At the B2GP-PLYP-D3(BJ)//ωB97X-D3(BJ) level, the gas-phase dissociation SbH2(iPr) → SbH2 + iPr (remark: not checked against measurements) shows an energy required to break the bond at T = 0 K of 2.09 eV.
According to LAK on r2SCAN geometries, an In atom (bonded to 6 O; 3.72 Å from the defect) at an O vacancy holding one H (charge +1; as H on metal; the missing O was bonded to 2 In and 1 Ga; nearest metals Ga at 1.9 Å, In at 2.0 Å, In at 2.4 Å, Ga at 3.3 Å and Zn at 3.4 Å) in melt-quenched amorphous InGaZnO4 (quench rate 3 K/ps) (remark: such values missed their lab check, which had only other elements; a learned potential made the glass) has a C_Q (e²qQ/h) of ¹¹⁵In of -240 MHz.
At the transition-state theory on HSE06-D3(BJ)//r2SCAN+rVV10 level, the etch step (*Si)(*SiH)2SiF + HF(g) + HF(g) → (*SiH)2SiF2 + *SiH + HF(g) (HF breaking the Si-Si back bond, with a second HF as the proton's relay) on Si(110) with a single hydrogen atom chemisorbed on each first-layer silicon atom (simulation cell of 1.25 nm²) (remark: r2SCAN+rVV10 missed its lab check on barriers) shows a log₁₀ of the surface reaction rate constant k (s⁻¹) from the adsorbed state at 25 °C of -19.3, a log₁₀ of the surface reaction rate constant k (s⁻¹) from the adsorbed state at 250 °C of -5.5 and a log₁₀ of the surface reaction rate constant k (s⁻¹) from the adsorbed state at 600 °C of 1.8.
At the DFT-r2SCAN level, Ge-doped polar orthorhombic (Pca2_1) ZrO2 with Ge on 6.25% of cation sites, the dopants filling adjacent cation planes normal to the polar phase's c axis in turn (mechanically free, Zr30Ge2O64 cell, monodomain, long axis as 1, polarization as 3, sign of P taken from the fluorite reference) (remark: not checked against measurements; uncertain, as one strain is very soft) shows a piezoelectric charge constant d33 of -1.0 pm/V, a piezoelectric charge constant d31 of -3.9 pm/V, a piezoelectric charge constant d32 of -7.5 pm/V, a piezoelectric charge constant d15 of -19.5 pm/V and a piezoelectric charge constant d24 of 11.5 pm/V.
At the scalar-relativistic ωB97M-V level, a free pair of neutral bromine and palladium atoms (lowest-energy electronic solution found, head-on encounter, energy as ECM) (remark: not checked against measurements) shows a distance of closest approach r0 at E = 1 eV of 1.851 Å, a distance of closest approach r0 at E = 3 eV of 1.762 Å, a distance of closest approach r0 at E = 10 eV of 1.590 Å, a distance of closest approach r0 at E = 30 eV of 1.379 Å, a distance of closest approach r0 at E = 100 eV of 1.123 Å and a distance of closest approach r0 at E = 300 eV of 0.897 Å.
According to r2SCAN ΔSCF on r2SCAN+rVV10 geometries, a surface Si atom (bonded to 3 O, and to O of the adsorbate; 0.9 Å below the adsorbate-free surface's top heavy atom) beside reacted H2O (split into OH (on Si) and H (on O)) on dehydrated a-SiO2 (strained, exposed Si sites, 1.4 free OH nm⁻²) (coverage 0.69 × 10¹⁴ cm⁻²) (remark: its lab check passed, but had no case like this; one small patch, and a learned potential made the glass; the surface is metastable, as it has a lower form; other products may be lower) has a Si 2p3/2 core ionization energy (relative to the vacuum level of the surface with no adsorbate, calibrated using one experimental peak) of 109.00 eV, a Si 2p3/2 core-level shift with respect to the substrate line of 0.19 eV, a Si 2p3/2 BE shift from the substrate line (initial-state part only) of 0.00 eV and a final-state (screening) contribution to the Si 2p3/2 binding energy shift from the substrate line of 0.19 eV.
According to r2SCAN + SOC + Boltzmann transport with a constant mean free path, RhLaGe2 (Cmcm) (relaxed using the r2SCAN functional, c the shortest axis and b the longest) (remark: the same calculation in r2SCAN missed its lab check; so anisotropic that a polycrystal's value can lie far from the mean) has an apparent carrier concentration from the magnitude of the mean Hall coefficient at 295 K of 3.39 ×10²² cm⁻³ and a Hall mobility per nm of mean free path at 295 K of 1.22 cm²/(V s).
At the PBEsol on HSE06 geometries level, a vacancy of La in hexagonal La2O3 (P-3m1) (charge -2, spin 1/2, about Cs symmetry, nucleus: La with 7 O at 2.31 to 2.79 Å, 2.73 Å from the atom with the most spin, mean of 2 alike) (remark: this charge is never the stable one; the state is in doubt; the isotropic part lacks core polarization) shows an isotropic part of the ¹³⁹La hyperfine tensor of -9.24 MHz and a lanthanum-139 axial hyperfine parameter b (with A∥ = a + 2b) of 6.17 MHz.
At the DFT-PBEsol level, wurtzite ZnO doped with 33.3% Mg on the cation sites (zero external stress, random alloy modelled by one Zn32Mg16O48 SQS) (remark: not checked against measurements) shows a √(C33^D/ρ) of 6.70 km s⁻¹.
At the DFT-HSE06 level, a S-for-N substitution (S_N) in β-Si3N4 (P63/m) (most stable geometry for each charge state) (remark: not checked against measurements) shows a P_min (q = -3, EF at VBM), lowest principal value of the elastic dipole tensor Pij (P > 0 for expansion) of -10.3 eV, an elastic dipole tensor, middle principal component, q = -3, EF at VBM, positive if the defect expands the lattice of -1.1 eV and an elastic dipole tensor, max. principal value (q = -3, EF at VBM, > 0 for expansion) of 23.6 eV.
According to optB88-vdW on rev-vdW-DF2 geometries, an ordered monolayer of the thiol C8H18S (R-SH → RS* + H*, R = octyl, H* on a surface anion) on bare anatase TiO2(101) (3.45 molecules per nm², 2 per cell) (remark: this kind of calculation missed its lab check; such changes were mostly too negative; protons moved, so the layer isn't quite the equation's product) has a WF shift vs. uncoated substrate (flat-band vacuum-level step) of -1.55 eV.
At the B2GP-PLYP-D3(BJ)//ωB97X-D3(BJ) level, the gas-phase dissociation GeMeCl → GeCl + CH3 (remark: not checked against measurements) shows an energy required to break the bond at T = 0 K of 2.67 eV.
According to rev-vdW-DF2 with HSE06 band edges, a Ni-for-Si substitution (Ni_Si) in Si2ON2 (Cmc21) (Δμi = 0 for all elements, relative to the elemental phases) (remark: not checked against measurements) has a defect formation enthalpy with the Fermi energy at midgap of 5.68 eV and a stable charge state q at midgap EF of -1 e.
According to B3LYP-D4/C-PCM, the first intermediate in the aqueous cleavage of the Si-O bond of Si(OH)2-O in the ring Si(OH)2O(SiH2O)3 (a cluster model of SiO2) by water (helped by H3PO4) (3 further explicit waters, etchant at 1 mol/L, associative path; at this point: adduct) has a r(Si–O_leaving) of 1.735 Å.
At the PBEsol ΔSCF on HSE06 geometries level, an O atom (bonded to 1 H at 1.00 Å, 1 Sn at 1.97 Å and 1 Zn at 2.03 Å; bonded to the added H and Sn; 0.6 Å into the amorphous InGaZnO4 from the interface) at Sn on Ga's site with added H (charge +2; 0.5 Å into the amorphous InGaZnO4 from the interface) in a stack of a-Al2O3/a-InGaZnO4 stack (remark: atoms' shifts narrowly missed their lab check; one small model of the interface; includes a wider rearrangement of the stack; atoms move off their sites) shows an O 1s chemical shift relative to the same atom in the absence of the defect of 1.21 eV, an O 1s chemical shift due to initial-state effects, relative to the same atom in the defect-free system of 0.34 eV and a contribution of final-state screening to the oxygen 1s XPS shift compared with the same atom without the defect of 0.87 eV.
According to r2SCAN ΔSCF, the In self-interstitial (In_i) in zinc blende InP (charge +3, atom: In with 4 P at 2.58 Å and 6 In at 3.17 Å, part of the defect) (remark: such values missed their lab check, which had only other elements; one k-point can split like atoms by about 0.3 eV; less sure, as charge may have moved towards the hole) has an In 3d core-level shift relative to the perfect crystal of 1.53 eV and a core-hole screening component of the indium 3d XPS chemical shift vs. the defect-free crystal of -0.18 eV.